Calculated properties

According to r2SCAN+U+rVV10, Mn3Ga2Cl8 (C2/m, monoclinic) has an E_f of -1.33 eV per atom.

At the r2SCAN level, LaY2GaC (P4/mmm, tetragonal) shows an E_f of -0.48 eV per atom.

At the r2SCAN+rVV10 level, Fr2GaCl5 (I4mm, tetragonal) shows an E_f of -1.90 eV per atom.

At the r2SCAN level, YZnGe (P63/mmc, hexagonal) shows an E_f of -0.78 eV per atom.

According to r2SCAN, Zr6VIr5 (Cmmm) has an E_f of -0.76 eV per atom.

According to r2SCAN, Ta3InC (Cmcm, orthorhombic) has an E_f of -0.31 eV per atom.

According to r2SCAN, Li3Y3MnS8 (R-3m, rhombohedral) has an E_f of -1.81 eV per atom.

At the r2SCAN+rVV10 level, Fr4Sb2S5 (Cm, monoclinic) shows an E_f of -1.01 eV per atom.